At the r2SCAN+rVV10 level, 2-atom Mo cluster on the TiN(111) surface terminated with a monolayer of O substituting for the next N layer (energetically best mounded or standing shape) (remark: an idealized termination) shows a shortest Mo-Mo distance within the cluster of 1.99 Å, a shortest distance to a surface O atom of 2.23 Å, a net Bader charge on the cluster of 1.03 e, a net Hirshfeld spin moment on the cluster of 1.6 μB and an adhesion energy against the free cluster frozen in this shape (positive if bound) of 2.37 eV.
At the r2SCAN+rVV10 level, Mo_5/(2×2)-O/Ru(0001) (θ_O = 0.25 ML, O at hcp sites) (energetically best mounded or standing shape) (remark: the slab's magnetism may be an artefact) shows a shortest Mo-Mo distance within the cluster of 2.34 Å, a shortest distance to a surface O atom of 2.03 Å, a net Bader charge on the cluster of 2.11 e, a net Hirshfeld spin moment on the cluster of 0.0 μB and an adhesion energy against the free cluster frozen in this shape (positive if bound) of 12.88 eV.